First-principles data

## B20 PtAl (space group P213), Ta substituting for Pt, 1 in 32
OFR2 results
density of states within about 0.4 eV of the Fermi level: 0.235 states/eV per atom

## Zr2MnPt9 (space group P4/mmm), neutral C interstitial, 24-atom cell
r²SCAN+rVV10 results
density of states within about 0.4 eV of the Fermi level: 0.328 states/eV per atom
spin polarisation near the Fermi level: 5.01 %
net spin moment of the cell: 8.822 μB
largest spin moment on one atom: 4.366 μB

## Pd₄Zn₂GaSn (space group P4/mmm, no. 123)
PBEsol results
density of states within about 0.4 eV of the Fermi level: 0.392 states/eV per atom

## Hf₂ZrN (space group Cmmm, no. 65)
N12 results
density of states within about 0.4 eV of the Fermi level: 0.530 states/eV per atom

## LaNi₂GeN (space group C2/c, no. 15)
HSE12s results
density of states within about 0.4 eV of the Fermi level: 0.377 states/eV per atom

## CoAg₂Cu (space group Pmm2, no. 25)
HSE06 results
remark: doubtful: the cells may be in different spin or electronic states, so their differences needn't come from the stated change
density of states within about 0.4 eV of the Fermi level: 0.281 states/eV per atom
spin polarisation near the Fermi level: -15.62 %

## Sc₅In₂Al (space group I4/mmm, no. 139)
vdW-DF2 results
density of states within about 0.4 eV of the Fermi level: 1.229 states/eV per atom

## RhNiSi₂ (space group P4mm, no. 99), Co_Ni center, 12.5% Co
optPBE-vdW results
density of states within about 0.4 eV of the Fermi level: 0.457 states/eV per atom

## CrB (space group Cmcm)
LAK results
density of states within about 0.4 eV of the Fermi level: 0.601 states/eV per atom

## Ta₃S₂ (space group I4/mmm, no. 139), W_Ta center (10-fold site), 1 in 15
r²SCAN+D3(BJ) results
density of states within about 0.4 eV of the Fermi level: 0.456 states/eV per atom

## NbNi₇ (space group P6̄m2, no. 187)
LDA results
density of states within about 0.4 eV of the Fermi level: 1.419 states/eV per atom

## La3Rh2 (space group R-3), Zr substituting for La (4-fold site), 1 in 18
HSE06 results
density of states within about 0.4 eV of the Fermi level: 0.656 states/eV per atom